DFT results

| compound | symmetry | case | experimental value | theory | remark | calculated band gap [eV] |
|---|---|---|---|---|---|---|
| cubic BTO | - | +4.5% uniaxial strain along [001] | unstrained BaTiO3 (Pm-3m): band gap 3.41 eV (thermal gap from high-temperature equilibrium conductivity (above 600 C), conductivity minimum vs PO2) | PBE | - | 1.5 |
| CsMnI3 | P63/mmc | - | - | HSE06 | - | 4.0 |
| Pb2Ru | Pnnm, No. 58 | on the lattice of RuSb2 | - | PBE | - | 0.0 |
| thallous oxide | - | 2D form, -1.5% biaxial strain in its plane | - | HSE06@PBE | - | 1.4 |
| CsLi2Cl3 | Cmcm | - | - | HSE06 | - | 6.9 |
| GeSiO4 | Fmmm | - | - | PBE | - | 4.1 |
| strontium aluminum niobate | P4/mmm, No. 123 | +1.5% uniaxial strain along [100], other dimensions held | - | HSE06@PBE | - | 2.5 |
| ordered Ge0.25Si0.75O2 | Cmmm, No. 65 | +1.6% biaxial strain in the (001) plane | - | PBEsol | - | 3.7 |
| HgAs2O6 | P-31m, No. 162 | +2.25% biaxial strain in the (0001) plane, other dimensions held | - | HSE06@PBE | - | 2.0 |
| TiZr2N2O | I4/mmm, No. 139 | - | - | PBE | - | 0.0 |
| Na4RuIrO6 | C2 | +1.5% uniaxial strain along [100] | - | PBEsol | - | 0.2 |
| WSSe | - | sheet | - | HSE06 | doubtful: the step to a band edge, which was taken from another method's bands, may not hold here | 2.4 |
| ordered W0.5Mo0.5N | Pmm2, No. 25 | - | - | WC | - | 0.0 |
| ZnCdSeTe | Pmm2, No. 25 | - | - | GW (G0W0 from PBE) | - | 1.1 |
| 2H-CuYO2 | P6_3/mmc, No. 194 | at 6 GPa | CuYO2 (phase not stated) at ambient pressure: optical gap 3.5 eV | GW (G0W0 from PBE) | - | 3.7 |
| Zn2AsBr | P3m1, No. 156 | - | - | LAK | - | 0.0 |